Simulation summary

bare Ru(0001) versus amorphous SiO2 with 4.1 F per nm², initial uptake of tricarbonyl(trimethylenemethane)ruthenium after the inhibitor (dimethylamino)trimethylsilane (100 Pa; a full layer wherever it stays), precursor at 10 Pa
functional: transition-state theory on optB88-vdW//r2SCAN+rVV10 (no better than guessing on published processes)
remark: r2SCAN+rVV10 missed its lab check on sticking probabilities; first steps on ideal surfaces, not a film's selectivity; one patch of a glass that a learned potential made; the slab has a lower form; this approach missed its lab check on selectivity; uptake on Ru(0001) is rough; uptake on fluorinated SiO2 is rough
log10 of the uptake rate on Ru(0001) over that on fluorinated SiO2 (150 °C): 5.0
log10 of the uptake rate on Ru(0001) over that on fluorinated SiO2 (250 °C): 3.7
log10 of the uptake rate on Ru(0001) over that on fluorinated SiO2 (350 °C): 2.8